Computed values

Calculations on a Ga atom (bonded to 4 O; 2.58 Å from the defect) at an O vacancy holding two H (charge +2; as one H on metal and a hydroxyl; the missing O was bonded to 2 In, 1 Ga and 1 Zn; nearest metals In at 2.0 Å, Zn at 2.1 Å, Ga at 2.3 Å, In at 2.8 Å and Zn at 3.2 Å) in amorphous form of InGaZnO₄ with HSE06 on r2SCAN geometries (remark: such values missed their lab check; a learned potential made the glass; the sign means little, as η is near 1) yield a C_Q (e²qQ/h) of ⁷¹Ga of -19.9 MHz.